First-principles data

1. SiMe2Cl2 adsorbed on bare monoclinic ZrO2(-111), coverage 0.75 per nm², intact: r²SCAN+rVV10 (remark: at best metastable, as a reacted form is lower in r2SCAN+rVV10) deformation energy of the surface 0.09 eV, deformation energy of the adsorbate 0.09 eV, interaction energy of the deformed adsorbate and surface -1.05 eV, nonlocal dispersion term of the adsorption energy -0.44 eV